Crystal & Symmetry & System & Theory & DOS near E$_{F}$ (about ±0.4 eV) [states/eV per atom] \\
\hline
Ni$_{6}$CuIn$_{3}$Au$_{2}$ & No. 25 & - & PBE & 0.685 \\
WSi2 & Immm & In substituting for Si, under -0.5% of biaxial strain in the (100) plane, 1 in 18 & r2SCAN & 0.152 \\
SrZn2Sb2 & P-3m1 & - & rSCAN & 0.035 \\
ZrTaC$_{2}$ & No. 166 & neutral antisite Zr on the Ta sublattice, 28-atom supercell & PBE & 0.270 \\